Computed values

transition-state theory on optB88-vdW//r2SCAN+rVV10 gives the reaction C2H5S* → C2H5* + S* at a full inhibitor layer of diethyl sulfide (bound by Et2S → C2H5S* + C2H5*; 2.5 per nm²) on clean Ru(0001) (1.57 nm² cell) (remark: r2SCAN+rVV10 missed its lab check on layers' densities and losses; the loss may only thin the layer; the product can fall back, so it assumes a further step that takes 1 s; the products may lie far above their lowest places; with estimated vibrations) a log10 of the net turnover frequency in s⁻¹ at 150 °C, neglecting competing reactions of 4.7, a log10 of the net turnover frequency in s⁻¹ at 250 °C, neglecting competing reactions of 3.7, a log10 of the net turnover frequency in s⁻¹ at 350 °C, neglecting competing reactions of 3.1 and a log10 of the net turnover frequency in s⁻¹ at 450 °C, neglecting competing reactions of 2.6. transition-state theory on r2SCAN+rVV10 gives the reaction Si(OH)(OtBu)3 → Si(OH)(OtBu)2* + OtBu* (Si(OH)(OtBu)3 = tris(tert-butoxy)(hydroxy)silane) at a full inhibitor layer of (dimethylamino)trimethylsilane (bound by SiMe3(NMe2) → SiC5H14N* + ½ H2; 2.0 per nm²) on clean W(110) (1.48 nm² cell, gas at 10 Pa) (remark: not checked against measurements; from a constrained structure, not a true saddle; the final products' energy is unknown; the inhibitors move aside, over an unknown barrier; with estimated vibrations) a log10 of the net turnover frequency in s⁻¹ at 150 °C, neglecting competing reactions of -71.9, a log10 of the net turnover frequency in s⁻¹ at 250 °C, neglecting competing reactions of -59.0 and a log10 of the net turnover frequency in s⁻¹ at 350 °C, neglecting competing reactions of -50.2. transition-state theory on HSE06-D3(BJ)//r2SCAN+rVV10 predicts that the reaction [C8H17O3P]H* + Ru(EtCp)2 → [C8H17O3P]Ru(EtCp)* + EtCpH (Ru(EtCp)2 = bis(ethylcyclopentadienyl)ruthenium) at a full inhibitor layer of octylphosphonic acid (bound by OctPO3H2 + OH* → PC8H18O3* + H2O; 4.1 per nm²) on amorphous SiO₂ with 4.1 OH per 100 Å² of surface (1.45 nm² cell, gas at 10 Pa) (remark: not checked against measurements; from a constrained structure, not a true saddle; one patch of a glass that a learned potential made; the final products' energy is unknown; the slab has a lower form; with estimated vibrations) has a log10 of the net turnover frequency in s⁻¹ at 150 °C, neglecting competing reactions of -68.1, a log10 of the net turnover frequency in s⁻¹ at 250 °C, neglecting competing reactions of -55.7 and a log10 of the net turnover frequency in s⁻¹ at 350 °C, neglecting competing reactions of -47.3. transition-state theory on optB88-vdW//r2SCAN+rVV10 predicts that the reaction [C4H9S]* + Ta(NtBu)(NMe2)3 → NMe2* + [C4H9S]Ta(NtBu)(NMe2)2 (Ta(NtBu)(NMe2)3 = (tert-butylimido)tris(dimethylamido)tantalum) at a full inhibitor layer of butanethiol (bound by BuSH → C4H9S* + ½ H2; 5.9 per nm²), less one molecule per cell, on clean Mo(110) (1.54 nm² cell, gas at 10 Pa) (remark: not checked against measurements; a structure isn't fully relaxed; a surface atom is drawn up, over an unknown barrier; from a constrained structure, not a true saddle; its electronic state is in doubt; the final products' energy is unknown; with estimated vibrations) has a log10 of the net turnover frequency in s⁻¹ at 150 °C, neglecting competing reactions of -70.2, a log10 of the net turnover frequency in s⁻¹ at 250 °C, neglecting competing reactions of -58.0 and a log10 of the net turnover frequency in s⁻¹ at 350 °C, neglecting competing reactions of -49.7. transition-state theory on r2SCAN+rVV10 predicts that the reaction Mo(cht)(CO)3 → Mo(cht)(CO)2* + CO* (and then CO leaves to the gas; Mo(cht)(CO)3 = tricarbonyl(cycloheptatriene)molybdenum) at a full inhibitor layer of pyridine (bound by pyridine → C5H4N* + ½ H2; 4.5 per nm²), less one molecule per cell, on clean TiN (100) facet (1.78 nm² cell, gas at 10 Pa) (remark: not checked against measurements; a spectator ligand has slipped on or left its metal; an unconfirmed saddle; its electronic state is in doubt; with estimated vibrations) has a log10 of the net turnover frequency in s⁻¹ at 150 °C, neglecting competing reactions of -17.0, a log10 of the net turnover frequency in s⁻¹ at 250 °C, neglecting competing reactions of -14.4 and a log10 of the net turnover frequency in s⁻¹ at 350 °C, neglecting competing reactions of -12.6. transition-state theory on r2SCAN+rVV10 predicts that the reaction Ru(tmm)(CO)3 → C7H5O3Ru* + H* (by C-H scission; Ru(tmm)(CO)3 = tricarbonyl(trimethylenemethane)ruthenium) at a full inhibitor layer of butanethiol (bound by BuSH + OH* → C4H9S* + H2O; 5.7 per nm²) on wurtzite-type CoO(0001) surface with a bridging OH coverage of 5.7 nm⁻² (model of the native oxide of Co) (1.40 nm² cell, gas at 10 Pa) (remark: not checked against measurements; a structure isn't fully relaxed; from a constrained structure, not a true saddle; the final products' energy is unknown; with estimated vibrations) has a log10 of the net turnover frequency in s⁻¹ at 150 °C, neglecting competing reactions of -73.4, a log10 of the net turnover frequency in s⁻¹ at 250 °C, neglecting competing reactions of -59.5 and a log10 of the net turnover frequency in s⁻¹ at 350 °C, neglecting competing reactions of -50.0. transition-state theory on rev-vdW-DF2//r2SCAN+rVV10 gives the reaction hexyne → C6H10* (in which its C bonds to the surface's N; hexyne = 3-hexyne) on uncovered cubic TaN(100) in a distorted form (1.54 nm² cell, gas at 10 Pa) (remark: this method missed its lab check on sticking probabilities; a structure isn't fully relaxed; its electronic state is in doubt; the ideal slab's distortion is peculiar to this cell; the product can fall back, so it assumes a further step that takes 1 s; with estimated vibrations) a log10 of the net turnover frequency in s⁻¹ at 150 °C, neglecting competing reactions of -4.1, a log10 of the net turnover frequency in s⁻¹ at 250 °C, neglecting competing reactions of -3.5, a log10 of the net turnover frequency in s⁻¹ at 350 °C, neglecting competing reactions of -3.2 and a log10 of the net turnover frequency in s⁻¹ at 450 °C, neglecting competing reactions of -3.1. transition-state theory on rev-vdW-DF2//r2SCAN+rVV10 predicts that the reaction RuCp2 → Ru(C5H5)* + C5H5* (RuCp2 = bis(cyclopentadienyl)ruthenium) on amorphous MoO₃ with 4.1 OH/nm² (model of the native oxide on Mo) (1.46 nm² cell, gas at 10 Pa) (remark: this method missed its lab check on sticking probabilities; a higher saddle may lie on the way; a lower path may exist; a structure isn't fully relaxed; an electron probably moves on adsorption; one patch of a glass that a learned potential made; the adsorbed molecule is an ion; the path was followed in a higher electronic state; the product can fall back, so it assumes a further step that takes 1 s; the saddle covers only part of the step; with estimated vibrations) has a log10 of the net turnover frequency in s⁻¹ at 150 °C, neglecting competing reactions of -35.1, a log10 of the net turnover frequency in s⁻¹ at 250 °C, neglecting competing reactions of -30.9, a log10 of the net turnover frequency in s⁻¹ at 350 °C, neglecting competing reactions of -28.1 and a log10 of the net turnover frequency in s⁻¹ at 450 °C, neglecting competing reactions of -26.0. transition-state theory on optB88-vdW//r2SCAN+rVV10 predicts that the reaction MoO2Cl2 → MoO2Cl* + Cl* at a full inhibitor layer of butanethiol (bound by BuSH + F* → C4H9S* + HF; 4.2 per nm²) on fluorine-functionalized amorphous HfO₂ at a coverage of 6.7 F/nm² (1.19 nm² cell, gas at 10 Pa) (remark: not checked against measurements; from a constrained structure, not a true saddle; one patch of a glass that a learned potential made; other bonds change too; the product can fall back, so it assumes a further step that takes 1 s; the slab has a lower form; with estimated vibrations) has a log10 of the net turnover frequency in s⁻¹ at 250 °C, neglecting competing reactions of -12.7, a log10 of the net turnover frequency in s⁻¹ at 400 °C, neglecting competing reactions of -12.8 and a log10 of the net turnover frequency in s⁻¹ at 550 °C, neglecting competing reactions of -12.9. transition-state theory on r2SCAN+rVV10 gives the reaction Co(CO)3(NO) → Co(CO)2(NO)* + CO* on bare Co(0001) (0.84 nm² cell, gas at 10 Pa) (remark: this method missed its lab check on sticking probabilities; the product can fall back, so it assumes a further step that takes 1 s) a log10 of the net turnover frequency in s⁻¹ at 150 °C, neglecting competing reactions of 2.7, a log10 of the net turnover frequency in s⁻¹ at 250 °C, neglecting competing reactions of 2.3, a log10 of the net turnover frequency in s⁻¹ at 350 °C, neglecting competing reactions of 2.0 and a log10 of the net turnover frequency in s⁻¹ at 450 °C, neglecting competing reactions of 1.7. transition-state theory on HSE06-D3(BJ)//r2SCAN+rVV10 predicts that the reaction O-H* + MoO2Cl2 → O-MoO2Cl* + HCl at a full inhibitor layer of trimethoxy(propyl)silane (bound by Si(nPr)(OMe)3 + H* → SiC5H13O2* + CH4O; 2.0 per nm²) on amorphous WO₃ with 4.1 × 10¹⁴ OH/cm² (model of W native oxide) (1.46 nm² cell, gas at 10 Pa) (remark: not checked against measurements; a product has no bond to the surface, and might desorb; a surface atom is drawn up, over an unknown barrier; from a constrained structure, not a true saddle; one patch of a glass that a learned potential made; the separated products may be too high; with estimated vibrations) has a log10 of the net turnover frequency in s⁻¹ at 250 °C, neglecting competing reactions of -3.5, a log10 of the net turnover frequency in s⁻¹ at 400 °C, neglecting competing reactions of -2.9 and a log10 of the net turnover frequency in s⁻¹ at 550 °C, neglecting competing reactions of -2.5. transition-state theory on optB88-vdW//r2SCAN+rVV10 predicts that the reaction [C6H5O3P]H* + MoCl5 → [C6H5O3P]MoCl4* + HCl at a full inhibitor layer of phenylphosphonic acid (bound by PhPO3H2 + OH* → PC6H6O3* + H2O; 3.6 per nm²), less one molecule per cell, on amorphous Al₂O₃ with 7.2 OH per 100 Å² of surface (1.11 nm² cell, gas at 10 Pa) (remark: not checked against measurements; an unconfirmed saddle; one patch of a glass that a learned potential made; the reference layer relaxed to a lower form; the slab has a lower form; with estimated vibrations) has a log10 of the net turnover frequency in s⁻¹ at 250 °C, neglecting competing reactions of -9.1, a log10 of the net turnover frequency in s⁻¹ at 400 °C, neglecting competing reactions of -7.6 and a log10 of the net turnover frequency in s⁻¹ at 550 °C, neglecting competing reactions of -6.6. transition-state theory on rev-vdW-DF2//r2SCAN+rVV10 gives the reaction C4H9S* → C4H9* + S* at a full inhibitor layer of butanethiol (bound by BuSH → C4H9S* + ½ H2; 5.9 per nm²) on clean Cu(100) (1.01 nm² cell) (remark: r2SCAN+rVV10 missed its lab check on layers' densities and losses; the loss may only thin the layer; the product can fall back, so it assumes a further step that takes 1 s; the products may lie far above their lowest places; with estimated vibrations) a log10 of the net turnover frequency in s⁻¹ at 150 °C, neglecting competing reactions of -4.3, a log10 of the net turnover frequency in s⁻¹ at 250 °C, neglecting competing reactions of -3.5, a log10 of the net turnover frequency in s⁻¹ at 350 °C, neglecting competing reactions of -2.9 and a log10 of the net turnover frequency in s⁻¹ at 450 °C, neglecting competing reactions of -2.5. transition-state theory on rev-vdW-DF2//r2SCAN+rVV10 predicts that the reaction [C4H9S]* + MoCl5 → Cl* + [C4H9S]MoCl4 at a full inhibitor layer of butanethiol (bound by BuSH → C4H9S* + ½ H2; 5.4 per nm²) on clean Pt(111) (1.67 nm² cell, gas at 10 Pa) (remark: not checked against measurements; a lower path may exist; each molecule is taken to wait as the bound ion; from a constrained structure, not a true saddle; its electronic state is in doubt; the adsorbed precursor is ionized, so this holds only at about one per cell; the separated products may be too high; the top may be a constrained point on the way into the layer; with estimated vibrations) has a log10 of the net turnover frequency in s⁻¹ at 250 °C, neglecting competing reactions of -14.1, a log10 of the net turnover frequency in s⁻¹ at 400 °C, neglecting competing reactions of -11.2 and a log10 of the net turnover frequency in s⁻¹ at 550 °C, neglecting competing reactions of -9.4. transition-state theory on rev-vdW-DF2//r2SCAN+rVV10 gives the reaction [C4H9S]* + Hf(NMe2)4 → NMe2* + [C4H9S]Hf(NMe2)3 (Hf(NMe2)4 = tetrakis(dimethylamido)hafnium) at a full inhibitor layer of butanethiol (bound by BuSH → C4H9S* + H*; 5.1 per nm²), less one molecule per cell, on bare C54-phase TiSi₂(001) (1.57 nm² cell, gas at 10 Pa) (remark: not checked against measurements; from a constrained structure, not a true saddle; the slab has a lower form; the true top may be higher; with estimated vibrations) a log10 of the net turnover frequency in s⁻¹ at 150 °C, neglecting competing reactions of -28.1, a log10 of the net turnover frequency in s⁻¹ at 250 °C, neglecting competing reactions of -24.1 and a log10 of the net turnover frequency in s⁻¹ at 350 °C, neglecting competing reactions of -21.4. transition-state theory on optB88-vdW//r2SCAN+rVV10 gives the reaction N-H* + Ir(MeCp)(chd) → N-Ir(MeCp)(chd·H)* (Ir(MeCp)(chd) = (1,3-cyclohexadiene)(methylcyclopentadienyl)iridium) on amorphous Si₃N₄ surface with 4.3 NH₂ nm⁻² and 4.3 NH nm⁻² (1.16 nm² cell, gas at 10 Pa) (remark: r2SCAN+rVV10 missed its lab check on sticking probabilities; its edge-sharing tetrahedra may be unusually reactive; one patch of a glass that a learned potential made; the product can fall back, so it assumes a further step that takes 1 s; the saddle may be that of another motion; the slab has a lower form; with estimated vibrations) a log10 of the net turnover frequency in s⁻¹ at 150 °C, neglecting competing reactions of -12.7, a log10 of the net turnover frequency in s⁻¹ at 250 °C, neglecting competing reactions of -13.0, a log10 of the net turnover frequency in s⁻¹ at 350 °C, neglecting competing reactions of -13.4 and a log10 of the net turnover frequency in s⁻¹ at 450 °C, neglecting competing reactions of -13.6.